Simulation summary

formula, space group, theory, result
hexagonal BaCaAl2Si2, P-6m2, DFT (PBEsol), ω_log 13.2 meV; intrinsic London penetration depth 81 nm; superconducting coherence length in the clean limit 676 nm; twice the first moment of the Eliashberg function α²F(ω) 175 meV²
tetragonal LiCu2P2, I4/mmm, DFT (r2SCAN), ω_log 18.8 meV; λ⟨ω²⟩ (r2SCAN) 146 meV²
cubic BaIrSi, P2_13, DFT (PBEsol), ω_log 10.7 meV; intrinsic London penetration depth 91 nm; superconducting coherence length in the clean limit 31 nm; spread of SC gap Δ(k) over the FS 10 %; twice the first moment of the Eliashberg function α²F(ω) 330 meV²
hexagonal LaPtSi, P6_3/mmc, DFT (PBEsol), ω_log 10.2 meV; intrinsic London penetration depth 65 nm; superconducting coherence length in the clean limit 28 nm; spread of SC gap Δ(k) over the FS 29 %; twice the first moment of the Eliashberg function α²F(ω) 225 meV²
hexagonal Ba2Au2GeSi, P-6m2, DFT (PBEsol), ω_log 8.3 meV; intrinsic London penetration depth 65 nm; superconducting coherence length in the clean limit 71 nm; spread of SC gap Δ(k) over the FS 68 %; twice the first moment of the Eliashberg function α²F(ω) 124 meV²
tetragonal MoP, I4_1md, DFT (PBEsol), ω_log 25.8 meV; intrinsic London penetration depth 53 nm; superconducting coherence length in the clean limit 138 nm; spread of SC gap Δ(k) over the FS 112 %; twice the first moment of the Eliashberg function α²F(ω) 506 meV²
tetragonal RaAg2, I4_1/amd, DFT (PBEsol), ω_log 6.7 meV; twice the first moment of the Eliashberg function α²F(ω) 17 meV²
tetragonal Li4RhH4, I4/m, DFT (r2SCAN), ω_log 42.8 meV; λ⟨ω²⟩ (r2SCAN) 2028 meV²
orthorhombic TiMo2B4, Immm, DFT (PBEsol), ω_log 36.2 meV; intrinsic London penetration depth 40 nm; superconducting coherence length in the clean limit 740 nm; spread of SC gap Δ(k) over the FS 78 %; twice the first moment of the Eliashberg function α²F(ω) 906 meV²; Bc(0 K) 9 mT
tetragonal Na2Ag, I4/mcm, DFT (PBEsol), ω_log 9.0 meV; twice the first moment of the Eliashberg function α²F(ω) 28 meV²
trigonal Th3PbSb2, P-3m1, DFT (PBEsol), ω_log 10.0 meV; twice the first moment of the Eliashberg function α²F(ω) 38 meV²
hexagonal LaIr3Zn2, P6/mmm, DFT (PBEsol), ω_log 5.1 meV; intrinsic London penetration depth 69 nm; superconducting coherence length in the clean limit 34 nm; spread of SC gap Δ(k) over the FS 147 %; twice the first moment of the Eliashberg function α²F(ω) 84 meV²